First-principles data

HSE06 on r2SCAN geometries gives an O atom (neighbours Ga at 1.81 Å (which has 3 O), Zn at 2.06 Å (4 O), In at 2.19 Å (5 O); 2.81 Å from the defect) at an O vacancy (charge +1; the missing O was bonded to 1 In, 1 Ga and 2 Zn; nearest metals Ga at 1.8 Å, Zn at 2.1 Å, Zn at 2.1 Å, In at 2.7 Å and In at 3.2 Å) in non-crystalline InGaZnO4 (remark: not checked against measurements; a learned potential made the glass; this form is never the stable one in HSE06) a ¹⁷O Fermi contact term of -54.7 MHz, a smallest-magnitude principal value of the ¹⁷O hyperfine tensor of -38.0 MHz, a ¹⁷O hyperfine tensor eigenvalue of second-largest magnitude of -39.1 MHz and a largest-magnitude principal value of the ¹⁷O hyperfine tensor of -86.9 MHz.